Q: What does r2SCAN give for BiCm3O7 (Cmcm)?
A: The theoretical bandgap energy is 0.68 eV.

Q: What does HSE06 give for SrBiRhO6 (P-31c)?
A: The theoretical bandgap energy is 0.94 eV.

Q: What does r2SCAN+rVV10 give for PuSb (P4/mmm)?
A: The theoretical bandgap energy is 0.00 eV.

Task: estimate the r2SCAN+rVV10 result for NaPmMgBr6 (P-31c) (remark: 4f levels left out).
Answer: theoretical bandgap energy 4.38 eV

Task: estimate the r2SCAN result for YbB₂O₄Cl (P1̄).
Answer: theoretical bandgap energy 0.25 eV

Q: What does HSE06 give for CsAgH2I4 (I222)?
A: The theoretical bandgap energy is 4.10 eV.

Task: estimate the HSE06 result for FrBa2Cr2F11 (I4/mmm).
Answer: theoretical bandgap energy 5.88 eV

Task: estimate the HSE06 result for KVCl₂F (P4/mmm).
Answer: theoretical bandgap energy 3.81 eV

Q: What does HSE06 give for SrRh₂(SeO₃)₄ (P2/m)?
A: The theoretical bandgap energy is 3.25 eV.

Task: estimate the HSE06 result for CsAgNpS3 (Cmcm).
Answer: theoretical bandgap energy 2.02 eV

Task: estimate the HSE06 result for CsCo₂PaO₆ (Cmcm).
Answer: theoretical bandgap energy 3.44 eV

Q: What does HSE06 give for NiPdCuSb (F4̄3m)?
A: The theoretical bandgap energy is 0.00 eV.

Q: What does HSE06 give for SrBiCr₂O₆ (P1)?
A: The theoretical bandgap energy is 1.68 eV.

Task: estimate the HSE06 result for Cs₂K₃IrO₆ (C2/m).
Answer: theoretical bandgap energy 1.29 eV

Task: estimate the HSE06 result for Sr2InPbP (P21/m).
Answer: theoretical bandgap energy 0.09 eV

Task: estimate the HSE06 result for Tl₅PaS₅ (C2/m).
Answer: theoretical bandgap energy 1.85 eV

Q: What does HSE06 give for ordered GeTe₀.₅Se₀.₂₅S₀.₂₅ (Fmm2)?
A: The theoretical bandgap energy is 0.21 eV.

Task: estimate the HSE06 result for PbAt₂ (P6₃mc).
Answer: theoretical bandgap energy 2.10 eV

Task: estimate the HSE06 result for RbHgNpTe₃ (Cmcm).
Answer: theoretical bandgap energy 1.21 eV

Q: What does HSE06 give for Sr₄Sb₂O (P2₁/m)?
A: The theoretical bandgap energy is 1.10 eV.

Task: estimate the r2SCAN+rVV10 result for SnBiAsS (Pmm2).
Answer: theoretical bandgap energy 0.00 eV

Task: estimate the HSE06 result for BaCdBiF (P4/nmm).
Answer: theoretical bandgap energy 0.75 eV

Q: What does HSE06 give for Pb₆B₁₀O₂₁ (P1̄)?
A: The theoretical bandgap energy is 4.36 eV.

Task: estimate the HSE06 result for CsNaMnCl4 (P21/m).
Answer: theoretical bandgap energy 5.37 eV